Computed values

A Zn atom (bonded to 3 O; to 4 O without the defect; 2.16 Å from the defect) at an O vacancy (charge 0; the missing O was bonded to 1 In, 1 Ga and 2 Zn; nearest metals Ga at 1.5 Å, In at 1.9 Å, Zn at 2.2 Å, Zn at 2.5 Å and In at 3.5 Å) in amorphous InGaZnO4 cooled from the melt at 270 K/ps was studied in HSE06 on r2SCAN geometries (remark: such values missed their lab check; a learned potential made the glass), where its quadrupole coupling C_Q of ⁶⁷Zn equals 44.3 MHz.